crystal  system  theory  remark  initial-state O 1s binding-energy shift (relative to its element's mean in the defect-free film) [eV]
amorphous ternary oxide containing indium and zinc in a mole ratio of 1 to 1  O atom (neighbours Zn at 1.96 Å (which has 4 O), Zn at 1.98 Å (4 O), In at 2.09 Å (5 O), In at 2.28 Å (6 O)), sample 7, generated by quenching, no defect introduced  DFT (r2SCAN)  not checked against measurements; a learned potential made the glass  0.34